First-principles data

Compound, Symmetry, System, Functional, Remark, Result
CsScS2, R3m, "(11-20) slab, 13.4 Å film", r2SCAN, -, ionization energy 3.97 eV
MgCu2Zn3O6, P31m, -, SevenNet-0 (machine-learned potential), -, shear modulus (Hill average) 24.51 GPa; Young's modulus (Hill average) 69.11 GPa; elastic constant C11 162.2 GPa; elastic constant C12 122.4 GPa; elastic constant C13 102.4 GPa; elastic constant C33 172.0 GPa
Sr4BiBr5, C2/m, "neutral vacant Br site (site 2 of 3), 30-atom cell", r2SCAN, -, net spin moment of the cell 1 μB; largest spin moment on one atom 0.036 μB
CrCo3, I4/mmm, -, r2SCAN, doubtful, volume 10.9 Å³/atom
InGa5Se5S, Cm, "sheet, 1 layer", r2SCAN+D3(BJ)-ATM, doubtful, electron affinity 3.60 eV
Zr3Pt2PdZn3, P-62m, "(10-10) surface, 6.2 Å film", r2SCAN+SOC, doubtful: it includes the strain energy of another functional's geometry, surface energy 2.12 J/m2
La2NTe, Cccm, "neutral vacant N site, 32-atom cell", HSE06, -, density of states within about 0.4 eV of the Fermi level 0.474 states/eV per atom
La4CuZn, P4/mmm, "neutral Cu-on-Zn antisite defect, 24-atom cell, from the pure elements", r2SCAN+SOC, doubtful: it includes the strain energy of another functional's geometry, formation energy 0.47 eV
YPd2Sb, P6_3/mmc, -, r2SCAN+SOC, -, density of states within about 0.4 eV of the Fermi level 0.535 states/eV per atom
VW2CN2, P-6m2, "Zr atom occupying a W lattice site, 1 in 8", r2SCAN+SOC, -, substitution energy -1.60 eV
Hf3Te2, I4/mmm, "Sn atom occupying a Hf lattice site (10-fold site), 1 in 15", r2SCAN, doubtful: it includes the strain energy of another functional's geometry, substitution energy 1.22 eV
half-Heusler ThRhSb, -, "(1 1 0) slab, 9.4 Å film", PBEsol, -, ionization energy 3.63 eV
Hf6NO, R-3, "neutral vacant Hf site, 32-atom cell", r2SCAN, -, density of states within about 0.4 eV of the Fermi level 0.569 states/eV per atom
NbTi2C3, P-3m1, -, HSE06, -, density of states within about 0.2 eV of the Fermi level 0.212 states/eV per atom
V3PtN, Pm-3m, "C atom occupying a N lattice site, 1 in 7", r2SCAN, -, lattice constant a 3.914 Å; mean distance from the doped site to its 6 nearest neighbours 1.971 Å; change in volume per atom 0.356 %
Co2Si3, P-3m1, "(0001) surface, 9.3 Å film", LDA, doubtful: it includes the strain energy of another functional's geometry, surface energy 1.85 J/m2
tricopper silicide, P6_3/mmc, "(0001) slab, 4.1 Å film", BEEF-vdW, -, work function 4.82 eV
Mg2Pt, I4/mcm, "(1 0 1) slab, 18.9 Å film", HSE12s, -, calculated band gap 0.00 eV
KNa2P, Pmmn, "neutral F at an interstitial site, 32-atom cell", r2SCAN+rVV10, -, net spin moment of the cell 1 μB; largest spin moment on one atom 0.134 μB
Zr2Sn2S7Se, Pm, "sheet, 1 layer", vdW-DF2, -, formation energy -0.95 eV/atom
LaC8, P6/mmm, "(10-11) slab, 12.7 Å film", r2SCAN+D3(BJ), -, work function 1.83 eV
Pd4Au5, I4/mmm, -, SevenNet-l3i5 (machine-learned potential), -, formation energy -0.09 eV/atom
MgCu2, P6_3/mmc, "(10-10) slab, 12.8 Å film", MS-PBEl, doubtful: it includes the strain energy of another functional's geometry, surface energy 1.26 J/m2
Ag2Cr2TiSe6, P-31m, "(10-10) slab, 10.8 Å film", HSE06, -, calculated band gap 0.76 eV
Sc5Sn2Sb, I4/mcm, "neutral H at an interstitial site, 32-atom cell, from the pure elements", r2SCAN, -, formation energy -1.08 eV
TiSnS4, Imma, "(1 1 0) slab, 10.0 Å film", HSE06, -, electron affinity 5.10 eV
CsCl-type ScPd, -, "In atom occupying a Pd lattice site, 1 in 16", PBEsol, -, density of states within about 0.4 eV of the Fermi level 0.724 states/eV per atom
HfPtSi, Pnma, "Nb substituting for Hf, 1 in 8", optB88-vdW, -, calculated gap between filled and empty levels 0.000 eV
In2Ga3P4As, Cm, "(0 1 0) slab, 8.0 Å film", HSE06, -, calculated band gap 1.87 eV
La2Rh2In, P4/mbm, "(1 0 0) slab, 11.4 Å film", HSE06, -, density of states within about 0.2 eV of the Fermi level 0.482 states/eV per atom
manganese pyroarsenate, C2/m, -, LDA, not the ground state, largest spin moment on one atom 4.735 μB
Sc2CoAs, Amm2, -, HSE06, doubtful: it includes the strain energy of another functional's geometry, formation energy -0.78 eV/atom